ZrSi2 (space group Fddd), (110)-oriented surface, 11.0 Å thick film
functional: rev-vdW-DF2
density of states N(E) averaged over approximately EF ± 0.2 eV: 0.484 states/eV per atom

ordered Hf0.75Zr0.25N (space group C2/m), (010)-oriented surface, 4.8 Å thick film
functional: GGA-PBEsol
density of states N(E) averaged over approximately EF ± 0.2 eV: 0.627 states/eV per atom

alpha-Ta2C (space group P-3m1), (10-10)-oriented surface, 10.7 Å thick film
functional: GGA-PBEsol
density of states N(E) averaged over approximately EF ± 0.2 eV: 0.685 states/eV per atom

GeNiSi (space group F-43m), (110)-oriented surface, 7.8 Å thick film
functional: GGA-PBE
density of states N(E) averaged over approximately EF ± 0.2 eV: 0.282 states/eV per atom

In2GaAsSb2 (space group Imm2)
functional: GGA-PBEsol
density of states N(E) averaged over approximately EF ± 0.2 eV: 0.479 states/eV per atom

L11 NiCu
functional: GGA-PBEsol
remark: doubtful
density of states N(E) averaged over approximately EF ± 0.2 eV: 0.842 states/eV per atom
degree of spin polarisation around EF: -20.62 %
maximum spin magnetic moment on a single atom: 0.165 Bohr magnetons

AuAg (space group P-6m2), (11-20)-oriented surface, 7.2 Å thick film
functional: GGA-PBEsol
remark: doubtful
density of states N(E) averaged over approximately EF ± 0.2 eV: 0.346 states/eV per atom

fcc Co, (110)-oriented surface, 8.7 Å thick film
functional: GGA-PBE
density of states N(E) averaged over approximately EF ± 0.2 eV: 1.146 states/eV per atom
degree of spin polarisation around EF: -73.36 %
maximum spin magnetic moment on a single atom: 1.880 Bohr magnetons

orthorhombic SrRuO3, (001)-oriented surface, 11.1 Å thick film
functional: GGA-PBEsol
density of states N(E) averaged over approximately EF ± 0.2 eV: 0.925 states/eV per atom

LaCuAl3 (space group I4mm), (100)-oriented surface, 8.6 Å thick film
functional: r²SCAN
density of states N(E) averaged over approximately EF ± 0.2 eV: 0.558 states/eV per atom

GeSiC (space group P3m1), (11-20) surface, 6.7 Å film
functional: GGA-PBEsol
density of states N(E) averaged over approximately EF ± 0.2 eV: 0.275 states/eV per atom

TiNbAlC (space group P-6m2)
functional: GGA-PBEsol
density of states N(E) averaged over approximately EF ± 0.2 eV: 0.340 states/eV per atom

ordered NiGe0.5Si0.5, (100)-oriented film, roughly 9 Å in thickness, outermost Ge sites occupied by Pd
functional: PBE+rVV10L
density of states N(E) averaged over approximately EF ± 0.2 eV: 0.500 states/eV per atom

rutile MoO2 (space group P42/mnm), (001)-oriented surface, 4.7 Å thick film
functional: GGA-PBEsol
density of states N(E) averaged over approximately EF ± 0.2 eV: 0.335 states/eV per atom

NbWCN (space group P3m1), (11-20)-oriented surface, 5.9 Å thick film
functional: GGA-PBE
density of states N(E) averaged over approximately EF ± 0.2 eV: 0.632 states/eV per atom

NiAl2 (space group Immm), (001)-oriented surface, 12.0 Å thick film
functional: GGA-PBE
density of states N(E) averaged over approximately EF ± 0.2 eV: 0.518 states/eV per atom